DFT results

Task: estimate the PW6B95-D3(BJ)//ωB97X-D3(BJ) result for the vapor-phase ligand metathesis of HfCl4 with BH3 giving HfHCl3 and BH2Cl (remark: not checked against measurements).
Answer: enthalpy of reaction at 298 K 98.0 kJ/mol

Task: estimate the HSE06 on r2SCAN geometries result for an O atom (bonded to 2 In and 1 Ga; to 2 In, 1 Ga and 1 Zn without the defect; 2.77 Å from the defect) at interstitial H (charge +1; as a hydroxyl; nearest metals Ga at 2.5 Å, In at 2.6 Å, In at 2.7 Å, In at 2.9 Å and Ga at 2.9 Å) in glassy InGaZnO4 (remark: such values missed their lab check; a learned potential made the glass; includes a lasting rearrangement of the glass).
Answer: ¹⁷O QCC (C_Q) 4.70 MHz

Task: estimate the r2SCAN result for the Sn_Si-Va_Si associate in c-Si (total magnetic moment 1 μB for q = -1 and 0 μB for q = -2) (remark: it has rearranged away from the named sites; one charge would lose its carrier to a band; such energies were too low in their lab check).
Answer: E_em for hole capture at q = -2 (vertical, if radiative) 0.75 eV

Task: estimate the transition-state theory on rev-vdW-DF2//r2SCAN+rVV10 result for HfI4 adsorbed on a full inhibitor layer of acetylacetone (enol) (bound by Hacac → C5H7O2* + ½ H2; 2.5 per nm²), less one molecule per cell, on bare Ru(0001) (1.57 nm² cell, gas at 10 Pa) (remark: not checked against measurements; with estimated vibrations).
Answer: log10 of the equilibrium site occupancy (fraction of sites) by the intact molecule at 250 °C, neglecting reactions 0.0

Q: What does HSE06-D3//r2SCAN+rVV10 give for CH3F on trimethylsilylated α-cristobalite SiO2(101) (2.4 OSiMe3 and 2.4 OH per nm²) (adsorbed without dissociation, 0.61/nm²) (remark: not checked against measurements; one of several forms of this termination)?
A: The binding energy to the surface (negative if bound) is -0.37 eV.

Task: estimate the r2SCAN+rVV10 result for the ligand transfer F* + Si(CH3)4 → CH3* + SiF(CH3)3, which hands CH3 to a top Hf atom (originally bonded to 5 F and 3 O) on fluorinated monoclinic HfO2(-111), with 18.3 F per nm² (1.31 nm² cell) (remark: not checked against measurements; other bonds change too; the product has a lower form; the starting site has a lower form; the surface is metastable, as it has a lower form).
Answer: ΔE_r from isolated reactants to desorbed products 1.51 eV and desorption energy of the gaseous reaction product 1.23 eV

Q: What does RPBE//r2SCAN+rVV10 give for the etch step (*Si)Si(OH)3 + H2O(g) → *SiH + Si(OH)4(g) (H2O breaking the last Si-Si back bond; once the site has reacted with 2 H2O) on Si0.5Ge0.5(100)-(2×1), with one H on each dimer atom (at the Si that starts bonded to O at 1.63, O at 1.64, O at 1.65 and Si at 2.36 Å, whose 2.36 Å bond breaks, 1.22 nm² cell) (remark: r2SCAN+rVV10 missed its lab check on barriers; may include the relief of strain in an etched pit; one random arrangement of the alloy)?
A: The transition-state energy relative to the adsorbed products is 2.68 eV.

Task: estimate the scalar-relativistic CCSD(T) result for an isolated pair of neutral Cu and Ba atoms (lowest electronic state found, head-on collision, by centre-of-mass energy) (remark: not checked against measurements; less sure, as one determinant describes the pair poorly).
Answer: minimum internuclear distance at a collision energy of 3 eV 1.893 angstrom, minimum internuclear distance at a collision energy of 10 eV 1.633 angstrom, minimum internuclear distance at a collision energy of 30 eV 1.378 angstrom and minimum internuclear distance at a collision energy of 100 eV 1.102 angstrom

Q: What does rev-vdW-DF2 give for Al(CH3)F2_ads on molybdenum (321) (remark: this method missed its lab check on binding energies)?
A: The Gibbs adsorption energy within the harmonic approximation at 200 °C and 10 Pa is -1.08 eV, the Gibbs adsorption energy within the harmonic approximation at 300 °C and 10 Pa is -0.81 eV and the Gibbs adsorption energy within the harmonic approximation at 400 °C and 10 Pa is -0.55 eV.

Task: estimate the r2SCAN+rVV10 result for the reaction Si-H* + Hf(NMe2)4 → Si-NMe2* + HfH(NMe2)3 (Hf(NMe2)4 = tetrakis(dimethylamido)hafnium) on 4H-SiC(0001):H (one Si–H bond per topmost Si) (cell footprint 0.98 nm²) (remark: on the hexagonally stacked one of this polytype's two terraces).
Answer: q_Bader of the reacting Si atom at the transition state 2.77 e, q_Bader of the reacting H atom at the transition state -0.70 e, q_Bader of the reacting Hf atom at the transition state 2.39 e and q_Bader of the reacting N atom at the transition state -1.28 e

Task: estimate the vdW-DF2 result for GeH4 on clean Pt(111) (coverage 0.94 per nm², reacted: split into GeH (on Pt) and 3 × H (on Pt), 3 Ge-H bonds opened) (remark: the same calculation in r2SCAN+rVV10 missed its lab check).
Answer: reactive adsorption energy relative to the gas-phase molecule (negative = exothermic) -2.03 eV

Q: What does r2SCAN+rVV10 give for benzenethiol adsorbed on bare W(110) (1.13 nm² cell)?
A: The energy change on adsorption of the intact molecule (negative if bound) is -3.91 eV.

Task: estimate the transition-state theory on r2SCAN+rVV10 result for H2 adsorbed on a full inhibitor layer of ethanethiol (bound by EtSH → C2H5S* + ½ H2; 6.1 per nm²) on bare Cu(111) (1.48 nm² cell, gas at 10 Pa) (remark: this method missed its lab check on layers' densities and losses).
Answer: log10 of the equilibrium site occupancy (fraction of sites) by the intact molecule at 250 °C, neglecting reactions -6.4

Q: What does transition-state theory on optB88-vdW//r2SCAN+rVV10 give for the reaction Mo(cht)(CO)3 → Mo(cht)(CO)2* + CO (Mo(cht)(CO)3 = tricarbonyl(cycloheptatriene)molybdenum) at a full inhibitor layer of acetic acid (bound by AcOH + OH* → C2H3O2* + H2O; 5.4 per nm²) on amorphous Al2O3 with 7.2 OH per nm² (1.11 nm² cell, gas at 10 Pa) (remark: not checked against measurements; a surface atom is drawn up, over an unknown barrier; from a constrained structure, not a true saddle; one patch of a glass that a learned potential made; the reference layer relaxed to a lower form; the slab has a lower form; with estimated vibrations)?
A: The lg(k/s⁻¹) for the reaction starting from the adsorbed state, 250 °C is -23.7.

Task: estimate the r2SCAN+rVV10 result for the reaction N-H* + Si2H6 → N-SiH2(SiH3)* + H2 on amorphous Si3N4 with 4.3 NH2 and 4.3 NH per nm² (1.16 nm² cell) (remark: this method missed its lab check on barriers; a lower path may exist; its edge-sharing tetrahedra may be unusually reactive; one patch of a glass that a learned potential made; the slab has a lower form).
Answer: activation energy from the adsorbed state 1.35 eV and transition-state energy relative to the separated reactants 0.86 eV

Q: What does vdW-DF2 give for benzotriazole adsorbed on TiN(111), with a full layer of O in the places of the next N (adsorbed without dissociation, 1.08/nm²) (remark: an idealized termination; a bond of the surface opens)?
A: The shortest N(adsorbate)-Ti(surface) bond length is 2.18 angstrom.